Calculated properties

a-InGaZnO4, O atom (bonded to 1 In, 1 Ga and 1 Zn; 3.04 Å from the defect) at interstitial H (charge -1; as a hydroxyl; nearest metals Zn at 2.3 Å, Ga at 2.5 Å, Zn at 2.8 Å, Ga at 2.9 Å and Ga at 3.2 Å) / HSE06 on r²SCAN geometries (remark: such values missed their lab check; a learned potential made the glass; it may ionize in a larger cell; metals trap two of the electrons, and in HSE06 such forms are almost never as stable as charge +1; includes a lasting rearrangement of the glass) / nuclear quadrupole coupling constant C_Q of ¹⁷O: 5.57 MHz
amorphous mixed oxide of indium, gallium and zinc in the atomic proportions 3:1:1, O atom (bonded to 2 In and 1 Ga; 2.71 Å from the defect) at interstitial H (charge -1; as H on metal; nearest metals In at 1.7 Å, In at 2.1 Å, In at 3.1 Å, In at 3.5 Å and Ga at 4.0 Å) / HSE06 on r²SCAN geometries (remark: such values missed their lab check; a learned potential made the glass; usually not the lowest form at this charge; includes a lasting rearrangement of the glass) / nuclear quadrupole coupling constant C_Q of ¹⁷O: 6.16 MHz
amorphous mixed oxide of indium, gallium and zinc in the atomic proportions 3:1:2, O atom (bonded to 2 In and 2 Zn; 3.29 Å from the defect) at interstitial H (charge -1; as a hydroxyl; nearest metals Zn at 2.4 Å, Zn at 2.4 Å, Zn at 2.6 Å, In at 2.6 Å and In at 2.7 Å) / HSE06 on r²SCAN geometries (remark: such values missed their lab check; a learned potential made the glass; it may ionize in a larger cell; metals trap two of the electrons, and in HSE06 such forms are almost never as stable as charge +1) / nuclear quadrupole coupling constant C_Q of ¹⁷O: 3.40 MHz